Ba7In2Se6F8 (C2/m), neutral Se vacancy, site 4i at 0.24 0 0.85, Se-rich / DFT (r2SCAN) / formation energy before geometry optimization 2.84 eV / change in net magnetisation 0.0 μ_B
tetragonal Sn₂Zn₂Ba (P4/nmm), neutral Ba vacancy (V(Ba)), Ba-rich / DFT (r2SCAN) / formation energy before geometry optimization 3.70 eV
enargite-type copper thiophosphate, neutral Cu vacancy (V(Cu)), under Cu-rich growth conditions, 2a site at x = 0, y = 0.15, z = 0 / DFT (r2SCAN) / formation energy before geometry optimization 0.53 eV
tetragonal In₃Ru (P4₂/mnm), neutral Ru vacancy (V(Ru)), Ru-rich / DFT (r2SCAN) / formation energy before geometry optimization 2.37 eV / change in net magnetisation 0.0 μ_B
monoclinic nickel phosphorus trisulfide (C2/m), neutral S vacancy (V(S)), Wyckoff 8j, x = 0.25, y = 0.33, z = 0.24, sulfur-rich growth / r2SCAN+rVV10 / formation energy before geometry optimization 1.96 eV / change in net magnetisation 0.0 μ_B
trigonal ZnHg₂S₃ (P3m1), neutral Zn vacancy (V(Zn)), Zn-rich / DFT (r2SCAN) / formation energy before geometry optimization 3.98 eV / change in net magnetisation 0.0 μ_B
tetragonal InZn₂AgTe₄ (I4̄2m), neutral Te vacancy (V(Te)), Te-rich / r2SCAN+rVV10 / formation energy before geometry optimization 3.76 eV / change in net magnetisation 0.0 μ_B
β-gallium(III) selenide (Cc), neutral Ga vacancy (V(Ga)), under Ga-rich growth conditions, 4a site at x = 0, y = 0.09, z = 0 / DFT (r2SCAN) / formation energy before geometry optimization 4.47 eV / change in net magnetisation 0.9 μ_B
tetragonal GaMnGe (P4/nmm), neutral Mn vacancy (V(Mn)), Mn-rich / DFT (r2SCAN) / formation energy before geometry optimization 1.00 eV / change in net magnetisation 2.6 μ_B
Ti4Ge3Si (P21/m), neutral Ti vacancy, site 2e at 0.37 0.25 0.09, Ti-rich / DFT (r2SCAN) / formation energy before geometry optimization 2.80 eV / change in net magnetisation 0.0 μ_B
trigonal Al₄Ga₂O₉ (P3̄c1), neutral Al vacancy (V(Al)), 4d site at (1/3, 2/3, 0.31), Al-rich limit / DFT (r2SCAN) / formation energy before geometry optimization 14.23 eV / change in net magnetisation 3 μ_B
monoclinic Ti₇Zr₅O₂₄ (Pc), neutral Ti vacancy (V(Ti)), under Ti-rich growth conditions, 2a site at x = 0.47, y = 0.08, z = 0.49 / DFT (r2SCAN) / formation energy before geometry optimization 17.12 eV / change in net magnetisation 2 μ_B